Calculated properties

DFT (r2SCAN) run on Mg3FeInN4 [Cc] finished: volume = 13.0 Å³/atom